First-principles data

We ran DFT-LDA on GaN (wurtzite), Yb content 25% of cation sites (fully relaxed, single Ga36Yb12N48 SQS) (remark: the same calculation in r2SCAN+rVV10 missed its lab check) and found that its optical permittivity perpendicular to c is 6.13 and its optical permittivity along c is 6.26. When the decomposition of adsorbed CNH to adsorbed CN and adsorbed H on silicon-terminated TiSi(210) (indexed with b < c < a) is calculated with rev-vdW-DF2 (remark: this method missed its lab check), the activation barrier from the adsorbed reactant is 1.05 eV. When the gas-phase ligand exchange Ir(C2H4)2Cp + AlH3 → IrH(C2H4)2 + AlH2Cp is calculated with ωB97X-D3(BJ), the Ir-H distance (new bond in the first product) is 1.53 Å, the Ir-H Mayer bond order (new bond in the first product) is 1.01, the Hirshfeld charge on the Ir in the first product is 0.20 e, the Al-C distance (new bond in the second product) is 2.23 Å, the Al-C Mayer bond order (new bond in the second product) is 1.88 and the Hirshfeld charge on the Al in the second product is 0.40 e. We ran r²SCAN+rVV10 on the reaction GeH4(g) → GeH3* + H* (dissociative adsorption) at the two atoms of one dimer (bare Si and bare Si) on bare Si(001)-2×1 surface with one Ge atom buried just below the reaction site (periodic surface cell, 2.36 nm²) and found that its Ge-Si distance at the transition state (a bond that the reaction forms) is 2.97 Å, its H-Si distance at the transition state (a bond that the reaction forms) is 1.60 Å, its Ge-H distance at the transition state (a bond that the reaction breaks) is 1.82 Å and its lower bound on the transition state's imaginary frequency is 205 cm-1. When C at an interstitial site in m-ZrO2 (spin-1/2 center with charge +3 and roughly C1 symmetry) is calculated with r²SCAN on HSE06 geometries (remark: this charge is never the stable one), the net spin on all the C atoms is 0.59 electrons, the net spin on all the O atoms is 0.35 electrons and the net spin on all the Zr atoms is 0.06 electrons. We ran ωB97X-D3(BJ) on gaseous BBr3(CO)⁻ (doublet, anion of: tribromo(carbonyl)boron) and found that its zero-point energy is 0.358 eV, its lowest harmonic wavenumber is 47 cm-1 and its highest harmonic wavenumber is 1930 cm-1. We ran PBE0-D3(BJ)//ωB97X-D3(BJ) on the gas-phase ion-pair formation e⁻ + AlMe2(O2CH) → AlMe2⁺ + O2CH⁻ + e⁻ (remark: not checked against measurements) and found that its thermochemical threshold energy at 0 K is 8.61 eV. We ran PBEsol on HSE06 geometries on the model's only O atom bonded to two Ga, one Al and one In in the amorphous InGa3Zn2O8 in a stack of amorphous Al2O3 on amorphous InGa3Zn2O8 (remark: atoms' shifts narrowly missed their lab check; one small model of the interface) and found that its initial-state O 1s binding-energy shift (relative to the mean line inside the amorphous InGa3Zn2O8) is 0.20 eV. We ran r²SCAN-D4//rev-vdW-DF2 on solid Nd(C12H22NO2)3 (C12H22NO2 has SMILES CCC(C=C([O-])C(C)(C)C)=NCCOC) (P-1 molecular crystal with 2 formula units in the primitive unit cell) (remark: the same calculation in rev-vdW-DF2 missed its lab check on differences between like compounds) and found that its static sublimation energy (no vibrations) is 160.3 kJ/mol, its sublimation enthalpy at 298 K (estimated as the static energy minus 2RT) is 155.4 kJ/mol and its D4 dispersion part of the static sublimation energy is 121.2 kJ/mol. We ran r²SCAN+rVV10 on r²SCAN geometries on brittle cleavage along a (111) sheet of Zn solutes occupying Cu lattice sites in Cu (Fm-3m, No. 225) (Γ_Zn = 4.52 nm⁻² (1 per 4 primitive 2D cells), cell charge q = 0, cleaved between atomic planes spaced by 2.06 Å) (remark: the same calculation in r2SCAN missed its lab check) and found that its change in the relaxed work of separation per Zn atom (its segregation energy from the crystal to the new surface, negative if it embrittles) is -0.29 eV and its relative change in the relaxed work of separation (from the pure crystal's) is -5.6 %. We ran DFT-LDA on polar o-HfO2 with 9.38% of the cations replaced by Si (fully relaxed, single Hf29Si3O64 SQS) (remark: not checked against measurements) and found that its mean optical permittivity is 5.02. When ZnNi3La3 (Cmcm, No. 63) (r²SCAN geometry, a < b < c setting) is calculated with HSE06 + Boltzmann transport with a constant relaxation time (remark: the same calculation in r2SCAN missed its lab check on Hall coefficients for a constant mean free path; a component's sign depends on the scattering that is assumed), the ordinary weak-field Hall coefficient at 295 K (negative if electron-like) (field along a) is -2.69 ×10⁻¹⁰ m³/C, the ordinary weak-field Hall coefficient at 295 K (negative if electron-like) (field along b) is -2.16 ×10⁻¹⁰ m³/C, the ordinary weak-field Hall coefficient at 295 K (negative if electron-like) (field along c) is -2.39 ×10⁻¹⁰ m³/C and the ordinary weak-field Hall coefficient at 295 K (negative if electron-like) (averaged over directions) is -2.41 ×10⁻¹⁰ m³/C. We ran RPBE ΔSCF on r²SCAN+rVV10 geometries on a surface Mo atom (bonded to O and 10 Mo, and to F of the adsorbate; 1.2 Å below the adsorbate-free surface's top heavy atom; one of 2 alike) beside reacted SiF4 (split into F3Si (on O) and F (on Mo)) on Mo(110) with one threefold-site O atom per two top-layer Mo atoms (2×1 periodicity) (at a coverage of 0.89/nm²) (remark: its lab check passed, but had no case like this; other products may be lower) and found that its core-level Mo 3d5/2 binding energy (from the Fermi level, calibrated to one measured line) is 228.04 eV and its core-level Mo 3d5/2 binding-energy shift (relative to the substrate's own line) is 0.14 eV. When interstitial Si in alpha-quartz SiO2 (P3221) (charge +2, C1 symmetry, local vibrational mode: the 2nd highest of 3 found about its light atoms, mostly of atoms other than the defect's Si, in a phonon gap) is calculated with HSE06 at r²SCAN's lattice (remark: its lab check passed, but had no case like this; further local modes may be missing), the harmonic wavenumber is 1025 cm-1. When an O atom (bonded to 1 In, 1 Ga and 1 Zn; 3.80 Å from the defect) at interstitial H (charge -1; as a hydroxyl; nearest metals Zn at 2.2 Å, In at 2.6 Å, Ga at 2.6 Å, In at 2.7 Å and In at 2.8 Å) in amorphous InGaZnO4 (cooled at 3 K/ps) is calculated with HSE06 on r²SCAN geometries (remark: such values missed their lab check; a learned potential made the glass; metals trap two of the electrons, and in HSE06 such forms are almost never as stable as charge +1; includes a lasting rearrangement of the glass), the quadrupole coupling C_Q of ¹⁷O is 4.29 MHz. When B2H6 adsorbed on bare monoclinic HfO2(-111) (coverage 0.76 per nm², intact) is calculated with r²SCAN+rVV10 (remark: at best metastable, as a reacted form is lower in r2SCAN+rVV10), the shortest bond from adsorbate H to surface Hf is 2.32 Å and the largest change in B-H bond length on adsorption is 0.013 Å. We ran RPBE + Boltzmann transport with electron-phonon scattering on In2IrLi (Fm-3m, No. 225) (remark: the same calculation in r2SCAN missed its lab check) and found that its phonon-limited resistivity at 295 K is 10.7 μΩ cm and its electron mean free path at 295 K, as ρλ over the phonon-limited resistivity is 9.43 nm. We ran ωB97M-V//ωB97X-D3(BJ) on gaseous RuO (name: ruthenium monoxide) (remark: not checked against measurements; a ground state's spin is unsure) and found that its adiabatic ionization energy is 8.33 eV. When the clean (100) surface of MgO following HCl adsorption to a coverage of 8.5 molecules/nm² (1.41 nm^2 surface supercell) is calculated with RPBE//r²SCAN+rVV10 (remark: a rebuilt layer, which a real surface needn't reach), the shift of the vacuum level from the unmodified surface (against the potential deep in the slab) is 2.19 eV. We ran r²SCAN+rVV10 on the 180° domain wall on (11-20) in wurtzite GaN (the armchair inversion boundary) and found that its mean bond length of Ga (inside a domain) is 1.944 Å, its mean bond length of Ga (at the wall) is 1.938 Å and its mean bond length of Ga (at the moving wall's transition state) is 1.931 Å. We ran CCSD(T)//PBE0-D3(BJ) on the gas-phase reaction BH2(NHtBu) → BH2 + NHtBu (remark: not checked against measurements) and found that its bond dissociation enthalpy at 298 K is 568.4 kJ/mol. We ran DFT (PBEsol) on (Ta + N)-doped rutile TiO2 (16-f.u. cell, 1 Ti replaced with Ta, 1 O replaced with N) (most stable configuration found, cell and ions fully relaxed, Cm symmetry, ideal rutile axes (a ≤ b)) (remark: not checked against measurements; functionals disagree on how polar it is; the cell is polar, so this may be a frozen ferroelectric's response; undoped rutile TiO2 comes out much too soft; includes local shifts around the defects) and found that its ionic polarization from formal charges is 6.6 μC/cm². We ran rev-vdW-DF2 with HSE06 band edges on S on O's site in ferroelectric LiTaO3 (R3c) (with the pure elements as reservoirs) (remark: not checked against measurements) and found that its formation energy with Fermi level in mid gap is 4.63 eV and its most stable charge with Fermi level in mid gap is 0.00 e. We ran DFT (PBEsol) on tetragonal (P42/nmc) HfO2 with uncompensated vacancies on 3.12% of the O sites (clamped to the polar phase's (111) plane at -2% biaxial strain, in its own lowest orientation, Hf32O62 cell) (remark: not checked against measurements; the tetragonal cell is distorted, and is tetragonal only on average) and found that its theoretical band gap (counting any defect levels) is 1.12 eV. When the aqueous conversion of [CuI(H2O)4]⁺ (square pyramidal, doublet) to [CuI(H2O)5]⁺ (octahedral, doublet) (mass-balanced with liquid-phase water) is calculated with ωB97M-V/SMD//B3LYP-D4 with 12 explicit outer waters and a learned potential's vibrations (remark: not checked against measurements; unsure by about 10 kJ/mol), the standard Gibbs energy change at 25 °C is 9.0 kJ/mol. We ran ωB97M-V/SMD//B3LYP-D4 on the aqueous-phase reaction of two molecules of HF with the low-k SiCOH model cluster SiF3–CH3 that breaks the Si–C bond (extra explicit H2O: 3, etchant: 1 mol/L, preassociated, mechanism: associative) (remark: this method missed its lab check) and found that its Gibbs energy barrier at 25 °C (largest rise from the reactants or any minimum reached first) is 141.2 kJ/mol and its log10 of the Eyring rate per bond in s⁻¹ (25 °C, 1 mol/L of preassociated etchant) is -11.9. We ran transition-state theory on rev-vdW-DF2//r²SCAN+rVV10 on the reaction [C2H5O]* + Hf(NMe2)4 → NMe2* + [C2H5O]Hf(NMe2)3 (Hf(NMe2)4 = tetrakis(dimethylamido)hafnium) at a full inhibitor layer of ethanol (bound by EtOH + OH* → C2H5O* + H2O; 5.4 per nm²) on a-Al2O3 with an OH site density of 7.2 sites/nm² (supercell area 1.11 nm², p_gas = 10 Pa) (remark: not checked against measurements; from a constrained structure, not a true saddle; one patch of a glass that a learned potential made; the products lie above the transition state; the slab has a lower form; with estimated vibrations) and found that its Arrhenius activation energy of the reaction from the adsorbed state (250 °C) is 1.26 eV, its log10 of the rate constant of the reaction from the adsorbed state in s⁻¹ (250 °C) is -2.3 and its log10 of the reaction probability per collision (250 °C) is -15.9. We ran rev-vdW-DF2 on MgCp2 adsorbed on bare Ir(111) (coverage 0.98 × 10¹⁴ cm⁻², molecular state) (remark: partly dissociated, with a bond stretched by over 18%) and found that its shortest bond from adsorbate Mg to surface Ir is 2.72 Å. When wurtzite Al0.75Sc0.25N with P on 8.33% of the anion sites (stress-free, one quasi-random Al36Sc12P4N44 cell) is calculated with r2SCAN meta-GGA (remark: the same calculation in r2SCAN+rVV10 missed its lab check), the electromechanical coupling kt² is 12.6 %. We ran r²SCAN+rVV10//rev-vdW-DF2 on the reaction Ni(tmeda)Cl2* + H* → Ni(tmeda)Cl* + HCl* on Ni(111) (tmeda: tetramethylethylenediamine) (remark: this method puts whole depositions too far uphill) and found that its reaction energy (each species adsorbed separately) is 0.89 eV. We ran r²SCAN + spin-orbit coupling on RhTaP (Pnma, No. 62) (structure optimized with r2SCAN, axes chosen so that c > a > b) and found that its mean Fermi velocity is 3.06 ×10⁵ m/s. We ran HSE06-D3(BJ) on r²SCAN+rVV10 geometries on a single Br atom on freestanding graphene with a pore formed by removing one C₆ ring and replacing the 6 edge atoms with O (at the top of the permeation barrier) and found that its net spin moment is 1 μB.